| Crystal | Symmetry | Case | Functional | Remark | Result |
|---|---|---|---|---|---|
| CoNbTe2 | P3m1 | - | r2SCAN+rVV10 | - | calculated layer band gap 0.45 eV |
| CaAl2SiO6 | Cc | Ca vacancy, in the growth that favours it most | r2SCAN with HSE06 band edges | - | formation energy with Fermi level at valence band top (charge -1) 4.39 eV; formation energy with Fermi level at valence band top (charge -2) 7.05 eV |
| PbPd2Sc | Fm-3m | (110) facet, PbPd2Sc termination above PbPd2Sc | DFT-r2SCAN | - | outer atoms move out from slab middle (Sc) -0.10 Å; outer atoms move out from slab middle (Pd) -0.18 Å; outer atoms move out from slab middle (Pb) 0.31 Å |
| BrHIU | R3m | - | r2SCAN+rVV10 | - | exfoliation energy 14.4 meV/Å²; exfoliation energy 51 meV/atom; layer step in vacuum level 0.05 eV |
| α-magnesium sesquicarbide | - | (011) facet, Mg termination above C, from the bulk band edges | DFT-r2SCAN | - | electron affinity 1.58 eV |
| CdGeAsP | I212121 | (001) surface, ending in half a plane of As over CdGe, from the bulk band edges | DFT-r2SCAN | - | electron affinity 4.54 eV |
| Cs2Rb3Br5 | C2/m | interstitial Cs | DD-RSH-CAM | - | transition level above valence band (+1/0) 7.20 eV; transition level below conduction band (+1/0) 0.21 eV |
| ordered HgGe0.5Si0.5As2 | I-4 | Al_Si | r2SCAN+rVV10 with HSE06 band edges | - | transition level above valence band (0/-1) 0.04 eV; transition level below conduction band (0/-1) 0.05 eV |
| β-germanium(IV) sulfide | - | self-trapped electron polaron | r2SCAN+rVV10 | - | trapping energy 0.26 eV; level below conduction band 1.35 eV; distortion energy 1.09 eV; hopping barrier 0.26 eV |
| monoclinic hafnia | P2_1/c | La_Hf–La_Hf pair | DFT-r2SCAN | the host may rearrange around La_Hf–La_Hf(0) | transition level above valence band (0/-2) 0.43 eV |
| scandium vanadate | Cmcm | Va_V | r2SCAN with HSE06 band edges | further charges may be stable | transition level above valence band (0/-1) 2.56 eV; transition level below conduction band (0/-1) 2.06 eV; transition level above valence band (-1/-2) 2.81 eV; transition level below conduction band (-1/-2) 1.82 eV; transition level above valence band (-2/-3) 3.89 eV; transition level below conduction band (-2/-3) 0.74 eV |
| LaNiSn | Pnma | paired Ni-on-Sn and Sn-on-Ni antisites, charge: 0 | DFT-r2SCAN | - | energy to exchange two nearby atoms 1.68 eV |
| ordered Hf0.5Zr0.5O2 | - | N_i diffusion, ordered ferroelectric, 3+ charge state | RPA+ on HSE06's orbitals | this method missed its lab check | migration barrier (along [1 -1 0]) 1.15 eV |
| O4RuY | P2_1/c | (001) facet, RuO termination above O | DFT-r2SCAN | - | surface energy 1.40 J/m² |
| Co2PuSi2 | I4/mmm | (103) facet, Co termination above Si | DFT-r2SCAN | - | work function 3.77 eV |
| half-Heusler BiDyPd | - | Va_Bi | r2SCAN with HSE06 band edges | 4f levels left out | transition level above valence band (+1/0) 0.12 eV; transition level below conduction band (+1/0) 0.11 eV |
| AuPd2Sr6 | P-31m | (0001) facet, half a layer of Au termination above 3 Sr | DFT-r2SCAN | - | work function 2.92 eV |
| CrO6Ta2 | P4_2/mnm | (001) facet, half a layer of CrO2 termination above TaO2, from the bulk band edges | DFT-r2SCAN | - | electron affinity 4.16 eV |
| Pd2Sb | Cmc21 | (130) surface, ending in Pd over Sb, Sb, Pd and Pd | DFT-r2SCAN | - | outer atoms move out from slab middle (Pd) -0.42 Å |
| AlMnO5Y | Pbam | (010) facet, half a layer of Y termination above half a layer of O, half a layer of O, half a layer of Y and Al, from the bulk band edges | DFT-HSE06 | - | electron affinity 2.80 eV |
| m-zirconium dioxide | - | Cl_O–N_O pair | DFT-r2SCAN | Cl_O–N_O(+5) may not be converged | binding energy (positive if they attract) (Cl_O(+1) + N_O(+4) → Cl_O–N_O(+5)) 0.07 eV |
| aluminum oxide | - | Li_i diffusion, corundum, 1+ charge state | RPA+ on r2SCAN's orbitals | this method missed its lab check | migration barrier (within the (0 0 1) plane) 2.71 eV |
| half-Heusler MgPdSb | F-43m | (110) surface, ending in MgPdSb over MgPdSb | DFT-r2SCAN | - | tensile surface stress averaged over directions 0.5 N/m |
| F2Ge2O3 | P-1 | (110) facet, O termination above F (out of GeF), half a layer of F, Ge (out of GeF), Ge, O and O, from the bulk band edges | DFT-r2SCAN | - | electron affinity 5.99 eV |